DFT results

Crystal, Space group, Case, Functional, Remark, Result
diamond cubic Si, Fd-3m, "interstitial Ge, charge +1, spin 1/2, about C3v symmetry, nucleus: Si with 4 Si at 2.36 Å, 6.75 Å from the atom with the most spin", r²SCAN on HSE06 geometries, this charge is never the stable one; probably depends on the cell's size, net spin on the atom (in its Voronoi cell) 0.005 electrons
β-silicon nitride, -, "nitrogen antisite on the silicon site (NSi), charge +2, spin 1/2, about Cs symmetry, nucleus: Si with 4 N at 1.72 to 1.73 Å, 1.72 Å from the atom with the most spin, the lower in isotropic coupling's size of 2 such", hybrid DFT (HSE06), -, net spin on the atom (in its Voronoi cell) 0.011 electrons; net s spin on the atom (in its PAW sphere) -0.003 electrons; net p spin on the atom (in its PAW sphere) -0.006 electrons; net d spin on the atom (in its PAW sphere) 0.010 electrons
4H-silicon carbide, No. 186, "iron dopant on a silicon site (FeSi), 4H polytype, charge -2, spin 2, on the hexagonal site of Si, about Cs symmetry, nucleus: Fe with 4 C at 2.04 to 2.05 Å, part of the defect and with the most spin", PBEsol on HSE06 geometries, sensitive to the k-mesh, net spin on the atom (in its Voronoi cell) 3.103 electrons
m-hafnia, -, "tungsten dopant on a hafnium site (WHf), charge -2, spin 1, about C1 symmetry, nucleus: Hf with 7 O at 2.01 to 2.27 Å, 3.19 Å from the atom with the most spin", DD-PBE0 on HSE06 geometries, this charge is never the stable one, net spin on the atom (in its Voronoi cell) 0.001 electrons
alpha-quartz SiO2, P3221, "C on O's site, charge +1, spin 1/2, about C1 symmetry, nucleus: Si with 3 O at 1.61 to 1.64 Å and 1 C at 1.85 Å, 1.85 Å from the atom with the most spin", PBEsol on HSE06 geometries, this charge is never the stable one, net spin on the atom (in its Voronoi cell) 0.029 electrons